Computed values

GGA-PBEsol predicts that PrPt$_{4}$In in No. 216 has a lattice constant a of 7.572 Å. DFT-LDA predicts that 2H-SiGe(11$\bar{2}$0) (5.9 Å film, hydrogen-capped) has an electron affinity (EA) of 3.05 eV. DFT-LDA predicts that a neutral Cd vacancy in MgCdHgZnTe4 in I-4 (32-atom cell) has a mean outward relaxation of the nearest neighbours around the defect of -0.316 Å and a maximum displacement of a host atom from its unrelaxed position of 0.317 Å. SCAN gives a 2D slab of InGa$_{5}$S$_{6}$ (remark: doubtful) an E$_{vac}$ − E$_{VBM}$ of 6.61 eV. GGA-PBE gives rock-salt CaS(001) in No. 225 (8.5 Å film) a calculated lowest direct band-gap energy E$_{dir}$ of 2.479 eV. Experimentally, bulk CaS (Fm-3m) has a smallest direct gap of 5.3 eV. WC gives a 2D slab of 1T-HfSe$_{2}$ in No. 164 (1 layer) an electron affinity (EA) of 5.05 eV. GGA-PBE predicts that nitrogen incorporated on the carbon sublattice (next to 1 V) in InVC$_{2}$ in No. 156 (25% N) has a lattice constant a of 3.499 Å, a lattice parameter c of 10.40 Å, a d$_{avg}$ (doped site to nearest atom) of 1.885 Å and a volumetric strain based on volume per atom of -1.821 %. PET-OMat-S (machine-learned potential) gives NiAl in No. 166 a formation enthalpy of -0.40 eV/atom. Measurements on NiAl (Pm-3m) find a formation enthalpy of -118.5 kJ/mol (298 K).